Eu3Zn6As4P2 [#12] / r²SCAN (remark: doubtful: it includes the strain energy of another functional's geometry) / alloy formation enthalpy from the P-3m1 parent compounds EuZn2P2 and EuZn2As2: 2.634 meV atom⁻¹